Computed values

[DFT-r2SCAN] CaZnIn (P6_3/mmc): net magnetic moment μ = 0.00 μB/atom
[r²SCAN+rVV10] CaCdPCl (P-3m1): mean atomic volume = 24.3 Å^3/atom
[DFT-r2SCAN] ReB2-type WB2 (P63/mmc): net magnetic moment μ = 0.00 μB/atom
[DFT-r2SCAN] LiRaF3 (P6_3/mmc): density = 7.11 g cm⁻³, energy above the convex hull of competing phases = 6 meV per atom, cohesion energy = 4.87 eV per atom
[r²SCAN+rVV10 with independent particles and r²SCAN+rVV10's gap] Rb4Au3Cl (Im-3m): ion-clamped dielectric constant within the independent-particle approximation (IPA) = 5.59, difference in optical absorption threshold between polarizations = 0.00 eV
[phonons alone in r²SCAN, at 300 K] CsIr2P2 (I4/mmm): electron λ_mfp(300 K) = 13.8 nm
[DFT-r2SCAN] Er3Tl (Pm-3m) (remark: 4f moments left out): highest magnetic moment on any atom = 0.36 μB, μ_0M_s = 0.17 T, absolute value of the spin polarization at EF = 51 %, min(E_non-FM) − EFM = 15 meV per magnetic atom
[DFT-r2SCAN] Li3Ta2VO9 (P3c1): density = 6.32 g cm⁻³, energy above the convex hull of competing phases = 44 meV per atom, cohesion energy = 6.16 eV per atom